{"formula": "Ac2S2Te", "sg": "P-3m1, #164", "xc": "SOGGA", "remark": "doubtful", "average electron effective mass [m₀]": 0.45}
{"formula": "Al2Ga4SbPAs4", "sg": "Cm, #8", "xc": "DFT (r2SCAN)", "average electron effective mass [m₀]": 0.10}
{"formula": "Li3GaN2", "sg": "Ia-3", "case": "-1% biaxial strain in the (110) plane", "xc": "hybrid DFT (HSE06)", "average electron effective mass [m₀]": 0.36}
{"formula": "La3NOS2", "sg": "C2/m, #12", "xc": "DFT (r2SCAN)", "average electron effective mass [m₀]": 1.02}
{"formula": "MgCd3S2Se2", "sg": "R3m, #160", "xc": "OFR2", "remark": "doubtful: the gap is so narrow that the bands may be inverted", "average electron effective mass [m₀]": 0.22}
{"formula": "GaAlBSb3", "sg": "Cm, #8", "xc": "DFT (r2SCAN)", "remark": "doubtful: the gap is so narrow that the bands may be inverted", "average electron effective mass [m₀]": 0.21}
{"formula": "CsSrBi", "sg": "P4/nmm, #129", "case": "under an applied pressure of 3 GPa", "xc": "GLLB-SC", "average electron effective mass [m₀]": 0.21}
{"formula": "RbCaCl3", "sg": "P4/mbm", "xc": "vdW-DF-cx", "average electron effective mass [m₀]": 0.43}
{"formula": "CsKInBi", "sg": "R3m, #160", "case": "under an applied pressure of 1 GPa", "xc": "LAK", "average electron effective mass [m₀]": 0.51}
{"formula": "alpha-quartz germanium dioxide", "xc": "MGGAC", "average electron effective mass [m₀]": 0.42}
{"formula": "C10H14O4Pt", "sg": "P-1, #2", "xc": "optB88-vdW", "remark": "doubtful", "average electron effective mass [m₀]": 2.79}
{"formula": "ordered Mg0.5Zn0.5O", "sg": "Cm, #8", "case": "biaxially strained by +1.6% in the (001) plane, cell otherwise fixed", "xc": "DFT (r2SCAN)", "average electron effective mass [m₀]": 0.29}
{"formula": "delafossite YCuO2", "sg": "R-3m, #166", "case": "biaxially strained by +3% in the (0001) plane, cell otherwise fixed", "xc": "OFR2", "average electron effective mass [m₀]": 0.74}
{"formula": "Sr2Ca2Sb2Se", "sg": "I4/mmm", "case": "on the lattice of Sr2Ca2Sb2S", "xc": "DFT (PBEsol)", "average electron effective mass [m₀]": 0.23}
{"formula": "Be2BO3H", "sg": "R-3c, #167", "case": "(0001)-plane biaxial strain: +3%", "xc": "DFT (r2SCAN)", "average electron effective mass [m₀]": 1.46}
{"formula": "InS (indium monosulfide)", "sg": "Pnnm, #58", "case": "uniaxial [100] strain of +3%, laterally clamped", "xc": "DFT (PBEsol)", "remark": "doubtful: it relaxed to a cell whose proportions differ from the given one's by over 8%", "average electron effective mass [m₀]": 0.26, "experiment": "unstrained InS (orthorhombic, Pnnm): electron mass = 0.4 m_e"}